Calculated properties

Compound	Space group	System	Method	Remark	Result
GdBiO3	Cm	neutral O vacancy (site 2 of 4), 30-atom cell	GGA-PBEsol	-	average outward relaxation of the first-neighbor shell around the defect 0.040 angstrom; largest displacement of a host atom 0.227 angstrom
Fe5Ga3	#65	Ru-on-Fe substitution (site 1 of 3), doped with 5% ruthenium	GGA-PBEsol	doubtful: it relaxed to a cell whose proportions differ from the given one's by over 8%	electronic DOS in a window of about ±0.4 eV centered on the Fermi energy 0.850 states/eV per atom; near-EF spin polarization -56.68 %; total spin moment per cell 38.16 μ_B; maximum site-projected spin moment 2.129 μ_B